First-principles data

r2SCAN run on Si: silicon with 1 B and 1 Si added, structure fb6aee finished: energy from the start = -0.17 eV